- HF/Ge(100) at a coverage of 3.1 HF per nm² (starting from the clean p(2×2) buckled-dimer surface), recoil ejection of GeF from the surface, GeF group with 3 Ge–Ge bonds to the solid and its Ge at 1.66 Å below the outermost atom, launched as a whole along the outward normal, 1.28 nm² surface cell, T = 0 K: r2SCAN molecular dynamics (remark: not checked against measurements) outward kinetic energy left to the GeF once it has escaped (estimated after a recoil of 6.811 eV) 0.37 eV, outward kinetic energy left to the GeF once it has escaped (estimated after a recoil of 7.37 eV) 0.98 eV